DFT results

Calculations on an O atom (bonded to 3 In and 1 Ga; 3.44 Å from the defect) at an O vacancy holding one H (charge -1; as H on metal; the missing O was bonded to 2 In and 1 Zn; nearest metals In at 1.8 Å, In at 1.8 Å, Zn at 2.0 Å, Ga at 3.0 Å and Ga at 3.4 Å) in a-InGaZnO4 obtained at a quenching rate of 3 K ps⁻¹ with HSE06 on r2SCAN geometries (remark: such values missed their lab check; a learned potential made the glass; metals trap two of the electrons, and in HSE06 such forms are almost never as stable as charge +1) yield a quadrupole coupling C_Q of ¹⁷O of -1.85 MHz. Calculations on single Re atom on freestanding 1T-SnS2 monolayer with two S vacancies at nearest sites on opposite faces with r2SCAN+rVV10 (remark: this method missed its lab check; a second code binds it more weakly) yield a binding energy (at its deepest site, against the free atom, positive if bound) of 6.39 eV. With r2SCAN ΔSCF on r2SCAN+rVV10 geometries, we obtain for a C atom (bonded to 2 O, and to Co of the surface) of intact adsorbed CO2 on bare CoSi2(111), ending in a Si-Co-Si trilayer (coverage 0.91 per nm²) (remark: not checked against measurements) a core-level C 1s binding-energy shift (relative to C bonded to 2 O in gaseous CO2, after adding the adsorbate-free surface's work function) of -5.72 eV, an initial-state part of the C 1s shift (relative to C bonded to 2 O in gaseous CO2, after adding the adsorbate-free surface's work function) of -0.03 eV and a final-state (screening) part of the C 1s shift (relative to C bonded to 2 O in gaseous CO2, after adding the adsorbate-free surface's work function) of -5.69 eV. Calculations on an O atom (bonded to 1 In and 2 Ga at 1.80 to 2.09 Å) in indium gallium oxide (amorphous, 1 In per 2 Ga) (defect-free quenched configuration #1) with r2SCAN with semicore states (remark: such values missed their lab check; a learned potential made the glass) yield a quadrupole coupling C_Q of ¹⁷O of 5.75 MHz. Calculations on an O vacancy near the interface of amorphous HfO2 on amorphous InGaZnO4 (0.8 Å into the amorphous HfO2 from interface 1, at a site bonded to 1 Ga + 2 Hf + 1 Zn, Fermi level at the VBM of amorphous InGaZnO4, against O2 molecules) with r²SCAN (remark: one site in one model; a nearby site is lower; a lower state of another sort isn't counted; includes a wider rearrangement of the stack; not converged with the cell's size; a lower structure may be missing; not checked against measurements) yield a formation energy (charge +2) of -1.50 eV. Calculations on an Pt(110) substrate with a pseudomorphic V coating (1 ML) with r2SCAN+rVV10 (remark: the slab's magnetism may be an artefact) yield a work function of 3.70 eV, a shortest distance from the first layer to substrate Pt of 2.50 Å, a Bader charge per atom of the first layer of 1.08 e, a magnitude of the top layer's Hirshfeld spin moment per atom of 1.94 μB and a top layer's d-band centre relative to the Fermi level of 0.19 eV. With LAK on r2SCAN geometries, we obtain for an O atom (bonded to 3 In and 1 Ga; 3.07 Å from the defect) at an O vacancy (charge +2; the missing O was bonded to 2 In, 1 Ga and 1 Zn; nearest metals Ga at 2.3 Å, In at 2.3 Å, In at 2.5 Å, Zn at 2.7 Å and In at 3.6 Å) in amorphous multicomponent oxide with In, Ga and Zn cations in a mole ratio of 4:1:1 (remark: such values missed their lab check; a learned potential made the glass; includes a lasting rearrangement of the glass) a quadrupole coupling C_Q of ¹⁷O of 3.87 MHz. With ωB97M-V//ωB97X-D3(BJ), we obtain for PO2⁻ formation through loss of neutral OH in DEA to gaseous PO2(OH) (remark: not checked against measurements) a thermochemical threshold energy at 0 K of 1.11 eV. With transition-state theory on rev-vdW-DF2//r2SCAN+rVV10, we obtain for the reaction [C11H19O2]* + RuO4 → [C11H19O2]O2RuO2* at a full inhibitor layer of 2,2,6,6-tetramethyl-3,5-heptanedione (enol) (bound by Hthd + OH* → C11H19O2* + H2O; 1.4 per nm²), less one molecule per cell, on amorphous SiO2 with 4.1 OH per nm² (1.45 nm² cell, gas at 10 Pa) (remark: not checked against measurements; an unconfirmed saddle; one patch of a glass that a learned potential made; other bonds change too; the product can fall back, so it assumes a further step that takes 1 s; the slab has a lower form; with estimated vibrations) a log10 of the net rate per site in s⁻¹, ignoring competing reactions (150 °C) of 0.3, a log10 of the net rate per site in s⁻¹, ignoring competing reactions (250 °C) of -1.9 and a log10 of the net rate per site in s⁻¹, ignoring competing reactions (350 °C) of -3.5. Calculations on the gas-phase protolysis RhCp(CO)2 + CH3OH → Rh(CH3O)(CO)2 + CpH with transition-state theory with Eckart tunneling on PW6B95-D3(BJ)//ωB97X-D3(BJ) (remark: the same calculation in ωB97M-V missed its lab check on rates) yield a log10 of the rate constant in cm³ molecule⁻¹ s⁻¹ (100 °C, high-pressure limit) of -33.2, a log10 of the rate constant in cm³ molecule⁻¹ s⁻¹ (200 °C, high-pressure limit) of -28.0, a log10 of the rate constant in cm³ molecule⁻¹ s⁻¹ (300 °C, high-pressure limit) of -25.1 and a log10 of the rate constant in cm³ molecule⁻¹ s⁻¹ (400 °C, high-pressure limit) of -23.5. With HISS, we obtain for substitutional N on the O site in amorphous In-Zn-O (In:Zn = 1:3) (E_F = E_C, relative to ½N2 and ½O2, O site bonded in the pristine host to Zn at 1.96, 1.96 and 1.99 Å and In at 2.18 Å) (remark: a learned potential made the glass; not checked against measurements, and a related check on crystals missed; one site in one model; may include the glass's own relaxation) a formation energy (charge +1) of 6.22 eV and a formation energy (charge -1) of 4.10 eV. Calculations on the gas-phase reaction TaF5(SMe2) → TaF5 + Me2S with r2SCAN-D4//PBE0-D3(BJ) (remark: not checked against measurements) yield a bond dissociation enthalpy at 298 K of 95.1 kJ/mol. Calculations on gaseous Hf(MeCp)(NMe2)2⁻ (singlet, anion of: bis(dimethylamido)(methylcyclopentadienyl)hafnium) with B2GP-PLYP-D3(BJ)//ωB97X-D3(BJ) (remark: more diffuse functions might bind the anion more) yield an electronic energy of the triplet relative to the singlet of 0.52 eV. Calculations on 3C-silver with HSE06 (remark: not checked against measurements) yield a product ρλ of resistivity and mean free path (constant mean free path) of 8.54 ×10⁻¹⁶ Ω m². With transition-state theory on ωB97M-V//r2SCAN+rVV10, we obtain for the reaction O-H* + Ti(OiPr)4 → O-Ti(OiPr)3* + iPrOH (first ligand exchange) on a-Ta2O5 with 4.7 OH/nm² (surface cell area 1.27 nm²) (remark: r2SCAN+rVV10 missed its lab check on barriers; one patch of a glass that a learned potential made; the products lie above the transition state) a log10 of the rate constant of crossing the barrier in s⁻¹ (from the adsorbed state, 100 °C) of 3.1, a log10 of the rate constant of crossing the barrier in s⁻¹ (from the adsorbed state, 200 °C) of 5.1, a log10 of the rate constant of crossing the barrier in s⁻¹ (from the adsorbed state, 300 °C) of 6.5 and a log10 of the rate constant of crossing the barrier in s⁻¹ (from the adsorbed state, 400 °C) of 7.4. Calculations on AlH2* → AlH* + H* on Rh(111) with harmonic transition-state theory on optB88-vdW//rev-vdW-DF2 (remark: the same calculation in rev-vdW-DF2 missed its lab check on barriers) yield a log10 of the backward rate constant in s⁻¹ (300 °C, per site at unit coverages) of 12.8.